{"formula": "Hg0.6875Zn0.3125S/Hg0.0625Mg0.9375S on GaAs(110)", "xc": "HSE06 + SOC", "ΔE_c (Hg0.0625Mg0.9375S relative to Hg0.6875Zn0.3125S) [eV]": 1.50, "ΔE_v (Hg0.6875Zn0.3125S relative to Hg0.0625Mg0.9375S) [eV]": 1.23, "theoretical band gap of Hg0.6875Zn0.3125S [eV]": 1.06, "theoretical band gap of Hg0.0625Mg0.9375S [eV]": 3.79}
{"formula": "In0.25Al0.1875Ga0.5625As/Al0.875Ga0.125As0.75P0.25 on GaAs(001)", "xc": "HSE06 + SOC", "ΔE_c (Al0.875Ga0.125As0.75P0.25 relative to In0.25Al0.1875Ga0.5625As) [eV]": 0.0857, "ΔE_v (In0.25Al0.1875Ga0.5625As relative to Al0.875Ga0.125As0.75P0.25) [eV]": 0.582, "theoretical band gap of In0.25Al0.1875Ga0.5625As [eV]": 1.26, "theoretical band gap of Al0.875Ga0.125As0.75P0.25 [eV]": 1.93}
{"formula": "InAs0.875P0.125/InAs0.125P0.875 on GaSb(001)", "xc": "HSE06 + SOC", "ΔE_c (InAs0.125P0.875 relative to InAs0.875P0.125) [eV]": 0.353, "ΔE_v (InAs0.875P0.125 relative to InAs0.125P0.875) [eV]": 0.161, "theoretical band gap of InAs0.875P0.125 [eV]": 0.344, "theoretical band gap of InAs0.125P0.875 [eV]": 0.858}
{"formula": "GaSb/In0.125Ga0.875Sb on In0.125Ga0.875Sb(110)", "xc": "HSE06 + SOC", "ΔE_c (In0.125Ga0.875Sb relative to GaSb) [eV]": -0.0408, "ΔE_v (GaSb relative to In0.125Ga0.875Sb) [eV]": 0.00535, "theoretical band gap of GaSb [eV]": 0.451, "theoretical band gap of In0.125Ga0.875Sb [eV]": 0.416}